Computed values

## Zn2MgTe3 (#156), P atom occupying a Te lattice site (P_Te) (next to 1 Mg and 3 Zn), 8.33% P-doped
r²SCAN results
remark: doubtful
total spin magnetic moment of the cell: 0.442 μ_B
highest spin magnetic moment among all atomic sites: 0.051 μ_B

## AlGa2N3 (#156), C atom occupying a N lattice site (C_N) (site 1 of 6), 5.56% C-doped
PBEsol results
remark: doubtful: the moment doesn't fit the electron count, so bands are partly filled on this k-mesh
total spin magnetic moment of the cell: 0.744 μ_B
highest spin magnetic moment among all atomic sites: 0.173 μ_B